{"compound": "SiMeCl3 adsorbed on Ir(111), with a quarter layer of O in fcc hollows (2×2)", "system": "coverage 0.98 per nm², intact", "method": "vdW-DF2", "remark": "not checked against measurements; at best metastable, as a reacted form is lower in r2SCAN+rVV10", "E_ads (negative for stable adsorption) [eV]": -0.50}
{"compound": "amorphous oxide of In and Ga in the atomic ratio 3:1", "system": "O atom (bonded to 3 In and 1 Ga at 1.88 to 2.34 Å), defect-free, quenched sample 4", "method": "LAK on r2SCAN geometries", "remark": "such values missed their lab check; a learned potential made the glass", "¹⁷O quadrupole coupling constant (C_Q) [MHz]": -2.92}
{"compound": "the aqueous cleavage of the Si-Ge bond of SiH2(OH)-Ge(SiH3)3 (a cluster model of SiGe) by F⁻", "system": "3 further explicit waters, etchant at 1 mol/L, associative path", "method": "PBE0-D3(BJ)/SMD//B3LYP-D4", "remark": "this method missed its lab check", "ΔG of the product complex vs. separated reactants (25 °C) [kJ mol⁻¹]": -19.4}
{"compound": "surface-chlorinated monoclinic HfO₂(1̄11) (Cl coverage: 9.2 atoms/nm²)", "system": "reaction Hf* + 4 Cl* + N2H4(g) → Hf vacancy + HfCl4(N2H4)(g) at a top Hf atom (originally bonded to 4 O and 3 Cl), 1.31 nm² cell", "method": "HSE06-D3(BJ)//r2SCAN+rVV10", "remark": "not checked against measurements; includes the strain of a crowded layer; may include a rearrangement of the surface", "total reaction energy per atom removed [eV]": 0.81}
{"compound": "bare TiN(100) versus amorphous Si3N4 with 4.3 NH2 and 4.3 NH per nm²", "system": "initial uptake of tricarbonyl(2,3-dimethylbutadiene)ruthenium after the inhibitor acetylacetone (enol) (100 Pa; a full layer wherever it stays), precursor at 10 Pa", "method": "transition-state theory on r2SCAN+rVV10 (no better than guessing on published processes)", "remark": "this method missed its lab check on sticking probabilities; first steps on ideal surfaces, not a film's selectivity; one patch of a glass that a learned potential made; the slab has a lower form; this approach missed its lab check on selectivity; uptake on TiN(100) may be too low", "log10 of the uptake rate ratio, TiN(100) versus Si₃N₄, 150 °C": -28.1, "log10 of the uptake rate ratio, TiN(100) versus Si₃N₄, 250 °C": -23.2, "log10 of the uptake rate ratio, TiN(100) versus Si₃N₄, 350 °C": -19.8}
{"compound": "inward migration of atomic hydrogen at the (110) surface of molybdenum", "system": "1.8 H atoms/nm², from its most stable site up to 2.15 Å deep to that 2.15 to 4.3 Å deep", "method": "RPBE on rescaled rev-vdW-DF2 geometries", "overall activation energy (no ZPE) [eV]": 0.24}
{"compound": "gas-phase reaction MgCl(OSiMe3) → MgCl + OSiMe3", "method": "r2SCAN-D4//PBE0-D3(BJ)", "remark": "not checked against measurements", "BDE_298 [kJ mol⁻¹]": 451.7}
{"compound": "α-cristobalite SiO₂(101) with OSiMe3 and OH coverages of 2.4 and 2.4 nm⁻²", "system": "surface C atom (bonded to 3 H, and to B of the adsorbate; 1.1 Å below the adsorbate-free surface's top heavy atom) beside reacted BCl3 (split into CH3BCl2 (with CH3 from the slab, with no bond to the surface) and Cl (on Si)), coverage 0.61 per nm²", "method": "HSE06 ΔSCF on r2SCAN+rVV10 geometries", "remark": "its lab check passed, but had no case like this; one of several forms of this termination; other products may be lower", "C 1s BE (vs. E_vac of the adsorbate-free surface, one-point calibration to experiment) [eV]": 288.87}
{"compound": "amorphous oxide of Ga and Zn in the atomic ratio 1:2", "system": "O atom (bonded to 2 Ga and 1 Zn; 3.09 Å from the defect) at an O vacancy holding one H (charge -1; as H on metal; the missing O was bonded to 2 Ga and 1 Zn; nearest metals Zn at 1.6 Å, Ga at 1.8 Å, Zn at 3.0 Å, Ga at 3.2 Å and Zn at 3.3 Å)", "method": "LAK on r2SCAN geometries", "remark": "such values missed their lab check; a learned potential made the glass; metals trap two of the electrons, and in HSE06 such forms are almost never as stable as charge +1", "¹⁷O quadrupole coupling constant (C_Q) [MHz]": 3.95}
{"compound": "amorphous oxide of In and Zn in the atomic ratio 2:1", "system": "O atom (bonded to 4 In; 3.82 Å from the defect) at interstitial H (charge +1; as a hydroxyl; nearest metals In at 2.6 Å, Zn at 2.6 Å, In at 2.7 Å, In at 3.1 Å and In at 3.2 Å)", "method": "LAK on r2SCAN geometries", "remark": "such values missed their lab check; a learned potential made the glass; includes a lasting rearrangement of the glass; the sign means little, as η is near 1", "¹⁷O quadrupole coupling constant (C_Q) [MHz]": 1.95}
{"compound": "polar Pca2₁ phase of ZrO₂ with 6.25 cat.% Ti", "system": "(111) film at +3% biaxial strain, one quasi-random Zr30Ti2O64 cell, uniform polarization reversal through the tetragonal structure", "method": "HSE06 on r2SCAN+rVV10 geometries", "remark": "not checked against measurements; the polar phase is strongly distorted", "ΔE_sw (switching barrier) [meV per formula unit]": 22.3}
{"compound": "the reaction Mo(C6H6)2(g) + 4 SiHCl3(g) → MoSi2(s) + 2 C6H6(g) + 2 SiCl4(g) + 4 HCl(g)", "method": "ωB97M-V with measured sublimation enthalpies and rev-vdW-DF2's formation energy of the solid", "remark": "this method missed its lab check", "Δ_rH(298 K) [eV]": -0.52}